Calculated properties

Crystal  Symmetry  Case  Method  Remark  Substitution energy [eV]
Ba2 Cu1 Ge4 Pt3  C222, #21  nickel-on-platinum substitution (Ni_Pt) (4-fold site), 1 in 9  AM05  doubtful: it includes the strain energy of another functional's geometry  0.83
B3 Ru2  P63/mmc, #194  silver-on-ruthenium substitution (Ag_Ru), 1 in 16  HSE06 hybrid DFT  -  4.94
Al1 Hf4 P1  I422, #97  niobium-on-hafnium substitution (Nb_Hf), 1 in 16  HSE06 hybrid DFT  doubtful: it includes the strain energy of another functional's geometry  0.20
Bi2 Ge3 O9  P63/m, #176  rhenium-on-bismuth substitution (Re_Bi), 1 in 4  r2SCAN meta-GGA  -  3.78
C1 Ge1 Si1 Sn1  I212121, #24  boron-on-carbon substitution (B_C), 1 in 8  WC  doubtful: it includes the strain energy of another functional's geometry  -0.34
Hf1 S6 Sn1 Ta1  P3m1, #156  iodine-on-sulfur substitution (I_S) (site 3 of 6), 1 in 24  optB88-vdW  doubtful: it includes the strain energy of another functional's geometry  0.72
Ag1 Ga1 P2 Se6  P-31c, #163  tin-on-gallium substitution (Sn_Ga), 1 in 4  rev-vdW-DF2  -  0.45
Al2 Mo3 W3  R32, #155  germanium-on-aluminum substitution (Ge_Al), 1 in 8  HSE06 hybrid DFT  -  0.37
Zr4RhGe  I422  Y substituting for Zr, 1 in 16  r²SCAN+SOC  doubtful: it includes the strain energy of another functional's geometry  0.42
As1 Te1 U1  P4/nmm, #129  bismuth-on-tellurium substitution (Bi_Te), 1 in 8  HSE06 hybrid DFT  doubtful: it includes the strain energy of another functional's geometry  1.39
Au4 Ge3 Mg1 Sr2  C222, #21  tin-on-germanium substitution (Sn_Ge) (4-fold site), 1 in 9  r²SCAN+D3(BJ)  -  -0.35
NbMo11Al4  Amm2  Ga substituting for Al (next to 11 Mo and 1 Nb), 1 in 8  DFT (PBEsol)  -  0.14